| crystal | space group | system | functional | remark | result |
|---|---|---|---|---|---|
| rhombohedral AuGaO2 | R-3m, no. 166 | 20 GPa | GGA-PBEsol | doubtful: the gap is so narrow that the bands may be crossed or inverted | computed direct band gap 1.539 eV |
| MnHfCl6 | R-3 | - | GGA-PBEsol | - | computed band gap 1.9 eV |